First-principles data

We ran DFT-PBE on KLaHfTiO6 [F-43m] (at 8 GPa) and found that its computed direct gap E<sub>g</sub>,dir is 2.519 eV.

We ran MACE-MPA-0 (machine-learned potential) on Ta2AsP [Imm2] (+1.5% uniaxial strain along [010]) (remark: without LO-TO splitting) and found that its maximum zone-center phonon frequency (no LO-TO splitting) is 338 cm⁻¹.

We ran EAM (force field) on Fe<sub>2</sub>Ni [No. 164] (-2% biaxial strain in the (0001) plane) and found that its cell volume per atom is 11 Å³ per atom.

When Ti<sub>2</sub>C (dititanium carbide) [No. 227] is calculated with DFT (LDA), the DOS within ~0.4 eV of E<sub>F</sub> is 0.530 states/eV per atom.

When Ag<sub>2</sub>CuGe [No. 156] (at 5 GPa) is calculated with DFT-PBE (remark: doubtful), the mean Fermi speed is 9.070 10⁵ m/s.

When Ga<sub>3</sub>Li [No. 221] (-2.4% biaxial strain in the (111) plane) is calculated with PET-OMAD-S (machine-learned potential), the total energy per atom referenced to zero strain is 4.830 meV per atom and the average in-plane stress (σ<sub>xx</sub> + σ<sub>yy</sub>)/2 (tensile > 0) is -2.136 GPa.

When ScTaPb<sub>2</sub> [No. 38] is calculated with DFT-PBE (remark: doubtful: it includes the strain energy of another functional's geometry), the ΔH<sub>f</sub> is 0.2 eV atom⁻¹.

We ran r2SCAN+rVV10 on ordered W<sub>0.5</sub>Mo<sub>0.5</sub>Se<sub>2</sub> [No. 187] and found that its ΔH<sub>f</sub> is -0.7 eV atom⁻¹.

When ScNbH<sub>2</sub> [No. 47] (+2.4% uniaxial strain along [100], other dimensions held) is calculated with DFT-PBE, the minimum optical phonon frequency ω<sub>min</sub> at the Γ point (imaginary modes negative) is 137.4 cm⁻¹.

We ran DFT-PBEsol on ordered LiCl<sub>0.75</sub>Br<sub>0.25</sub> [No. 12] (+1.2% biaxial strain in the (010) plane) and found that its computed direct gap E<sub>g</sub>,dir is 5.331 eV.

When ordered Mg<sub>0.125</sub>Cd<sub>0.375</sub>Zn<sub>0.5</sub>O [No. 156] (+1% uniaxial strain along [0001]) is calculated with DFT-PBE, the total energy per atom referenced to zero strain is 0.534 meV per atom and the applied uniaxial stress (σ > 0 for tension) is 1.303 GPa.

We ran DFT-PBE on LiBiO2 [P4mm] and found that its orientationally averaged effective hole mass (harmonic average) is 0.709 m_0.